First-principles data

Ge2PPd8(201) (C2/m, No. 12); r2SCAN (remark: on (201), next to Pd); ΔE‡_diss(H2O*, r²SCAN) 1.36 eV; activation barrier Ea for dissociative adsorption of H2O(g) calculated with the r2SCAN functional 0.86 eV; r2SCAN final-state (FS) energy of H2O split into neighbouring adsorbates 0.27 eV; H2O dissociation TS energy (r2SCAN) 0.857 eV
kermesite (antimony oxysulfide) (P-1, No. 2); r²SCAN+D4; bulk modulus 23 GPa